{"compound": "NbSe2", "space_group": "P6_3/mmc, #194", "method": "optB88-vdW", "formation energy from the elements [eV atom⁻¹]": -0.86}